| formula | symmetry | system | method | remark | substitution energy [eV] |
|---|---|---|---|---|---|
| C15 LaPt<sub>2</sub> | No. 227 | Ni-for-Pt substitution, substitution level 1/16 | hybrid DFT (HSE06) | - | 1.25 |
| Hg<sub>3</sub>MgSe<sub>2</sub>Te<sub>2</sub> | No. 25 | Sb-for-Se substitution (next to 4 Hg), substitution level 1/8 | PET-OMat-S (machine-learned potential) | - | 0.91 |
| Bi2O2ClBr | P4mm | Hf substituting for Bi (site 2 of 2), 1 in 8 | r2SCAN+D3(BJ) | doubtful | -3.46 |
| Ge<sub>2</sub>SiTi<sub>5</sub> | No. 69 | In-for-Si substitution, substitution level 1/4 | r2SCAN+SOC | doubtful: it includes the strain energy of another functional's geometry | 1.48 |
| Cu3Au-type Ir<sub>3</sub>V | - | In-for-Ir substitution, substitution level 1/24 | DFT (r2SCAN) | - | 1.40 |
| HfNiPt<sub>2</sub>Si<sub>4</sub> | No. 6 | Au-for-Pt substitution (9-fold site), substitution level 1/8 | PET-OMAD-S (machine-learned potential) | - | 1.38 |
| pyrite-type SnO2 | Pa-3 | Lu substituting for Sn, 1 in 8 | DFT (r2SCAN) | - | -3.09 |
| niobium disulfide (NbS<sub>2</sub>) | No. 187 | P-for-S substitution (site 3 of 4), substitution level 1/24 | DFT (r2SCAN) | doubtful: it includes the strain energy of another functional's geometry | 1.99 |
| C<sub>3</sub>HfSi<sub>2</sub> | No. 44 | La-for-Hf substitution, substitution level 1/9 | DFT (PBEsol) | - | 2.40 |
| cubic strontium titanate | No. 221 | Ir-for-Sr substitution, substitution level 1/8 | N12 | doubtful: it includes the strain energy of another functional's geometry | 11.30 |
| Mg<sub>3</sub>Pt<sub>4</sub>Zn | No. 12 | Ca-for-Mg substitution (next to 8 Pt and 4 Zn), substitution level 1/12 | r2SCAN+rVV10+SOC | doubtful: it includes the strain energy of another functional's geometry | 0.71 |
| YPtCuGa2 | P4/nmm | Au substituting for Pt, 1 in 6 | vdW-DF2 | doubtful: it includes the strain energy of another functional's geometry | 1.06 |
| Se<sub>5</sub>Sr<sub>4</sub>Y | No. 87 | Te-for-Se substitution (next to 4 Sr and 2 Y), substitution level 1/15 | DFT (LDA) | doubtful: it includes the strain energy of another functional's geometry | 0.89 |
| Ag<sub>3</sub>KSe<sub>4</sub>Zr | No. 215 | Br-for-Se substitution, substitution level 1/16 | optB86b-vdW | doubtful: it includes the strain energy of another functional's geometry | 0.68 |
| Ga<sub>4</sub>Sb<sub>2</sub>SnTe | No. 121 | As-for-Te substitution, substitution level 1/4 | PET-MAD-S 1.6 (machine-learned potential) | - | 0.09 |
| tetragonal AlPt<sub>3</sub> | No. 127 | Ga-for-Pt substitution (site 2 of 3), substitution level 1/24 | r2SCAN+D3(BJ)-ATM | - | -0.73 |
| SnTa<sub>3</sub> | No. 223 | Ru-for-Sn substitution, substitution level 1/8 | r2SCAN+D3(BJ)-ATM+SOC | - | -0.28 |
| Ga<sub>5</sub>HfRu | No. 123 | Ti-for-Hf substitution, substitution level 1/4 | r2SCAN+SOC | - | 0.30 |
| Ag<sub>5</sub>Cu<sub>2</sub> | No. 166 | Pd-for-Ag substitution (site 1 of 3), substitution level 1/20 | DFT (r2SCAN) | - | -0.38 |
| Mg2YIn3 | C2/m | Zn substituting for In (next to 4 In, 4 Mg and 4 Y), 1 in 18 | hybrid DFT (HSE06) | - | 0.44 |
| La<sub>2</sub>P<sub>2</sub>Pd<sub>5</sub> | No. 123 | S-for-P substitution, substitution level 1/8 | SG4 | doubtful: it includes the strain energy of another functional's geometry | 0.77 |
| AsS<sub>2</sub>Sb<sub>2</sub> | No. 12 | Al-for-As substitution, substitution level 1/6 | BEEF-vdW | - | 0.73 |
| Ba<sub>2</sub>BiO<sub>6</sub>Ta | No. 148 | W-for-Ba substitution, substitution level 1/6 | hybrid DFT (HSE06) | - | 6.97 |
| Hf<sub>2</sub>STe<sub>3</sub> | No. 6 | Sb-for-Te substitution (site 2 of 3), substitution level 1/12 | DFT (LDA) | doubtful: it includes the strain energy of another functional's geometry | 1.29 |